| compound | space group | theory | B_0 [GPa] |
|---|---|---|---|
| potassium manganese oxide KMn3O6 | Cm | r²SCAN+U | 64 |
| ZnCaTeS | R3m | r²SCAN+rVV10 | 45 |
| Fe2DySiC | Cmcm | DFT (r2SCAN) | 145 |
| Li2ZrO3 | C2/m | DFT (r2SCAN) | 98 |
| AlHf4N3 | P63/mmc | DFT (r2SCAN) | 205 |
| titanium vanadium oxide TiV2O7 | Pa-3 | r²SCAN+U | 68 |
| PdLaSiH | P4/nmm | DFT (r2SCAN) | 81 |
| potassium platinum selenide K2PtSe2 | Immm | r²SCAN+rVV10 | 36 |
| VW3 | Fm-3m | DFT (r2SCAN) | 291 |
| barium tin antimonide Ba4SnSb | I4mm | r²SCAN+rVV10 | 24 |
| CuNb2O6 | Pbcn | r²SCAN+U | 142 |
| mercury bismuth antimonide Hg3Bi4Sb2 | P-1 | r²SCAN+rVV10 | 26 |
| calcium zinc selenide Ca2ZnSe3 | Cc | r²SCAN+rVV10 | 40 |
| Cu3TaTe2S2 | Cmm2 | DFT (r2SCAN) | 39 |
| intermetallic ScGa2 | Cmmm | DFT (r2SCAN) | 82 |
| intermetallic ThHf2Fe9 | R-3m | DFT (r2SCAN) | 144 |